HSE06 gives MnP-type WP(110) (4.2 Å thick film) an E$_{vac}$ − E$_F$ of 4.7 eV.

HSE12s predicts that ScAgZn$_2$(110) in Fm$\bar{3}$m (4.5 Å thick film) has an E$_{vac}$ − E$_F$ of 3.9 eV.

LDA gives Zr$_4$N$_3$(100) in I4/mmm (9.1 Å thick film) an E$_{vac}$ − E$_F$ of 2.6 eV.

r²SCAN+rVV10 predicts that Ni$_3$AuSn$_6$(11$\bar{2}$0) in R$\bar{3}$m (4.3 Å thick film) has an E$_{vac}$ − E$_F$ of 4.5 eV.

PBEsol gives a (101) film of CaY4Pt5 (about 10 Å thick ({510} on the underlying cubic axes), with Ni for the outermost Pt) an E$_{vac}$ − E$_F$ of 3.6 eV.

MS0 gives a slab cut parallel to the (001) plane of Y$_2$C (about 8 Å thick, with scandium in place of the outermost yttrium) an E$_{vac}$ − E$_F$ of 2.8 eV.

r²SCAN+rVV10+SOC predicts that a sheet of HfMoSn3Se10 in Cm (1 layer) (remark: doubtful) has an E$_{vac}$ − E$_F$ of 5.6 eV.

PBEsol gives a slab cut parallel to the (100) plane of Sc$_2$Co$_2$Zn (thickness t ≈ 10 Å (ordered-cell indices), Ni substitution at the outermost Co sites) an E$_{vac}$ − E$_F$ of 3.9 eV.

PBEsol predicts that the (100) surface of Rb3O4F in I4/mmm (10.1 Å film) has an E$_{vac}$ − E$_F$ of 3.6 eV.

MVS gives the (110) surface of Mg4Ag5Sn in P4/mmm (9.6 Å film) an E$_{vac}$ − E$_F$ of 4.1 eV.

PBEsol predicts that Sc$_3$Co$_2$Si$_4$(010) in C2/m (5.8 Å thick film) has an E$_{vac}$ − E$_F$ of 4.2 eV.

SOGGA predicts that Ru$_2$Ir$_2$CuAl$_3$(10$\bar{1}$0) in R$\bar{3}$m (6.1 Å thick film) has an E$_{vac}$ − E$_F$ of 4.7 eV.

r2SCAN predicts that the (100) surface of Ba2Ag in I4/mmm (12.2 Å film) has an E$_{vac}$ − E$_F$ of 2.6 eV.

PBEsol gives ZrCoCu$_2$(100) in I4/mmm (5.4 Å thick film) an E$_{vac}$ − E$_F$ of 4.3 eV.

PBEsol gives Hf$_3$Pd$_2$NiGaAl$_2$(010) in Amm2 (6.1 Å thick film) an E$_{vac}$ − E$_F$ of 4.1 eV.

vdW-DF-C09 predicts that CrIr$_3$(0001) in P6$_3$/mmc (4.3 Å thick film) has an E$_{vac}$ − E$_F$ of 4.9 eV.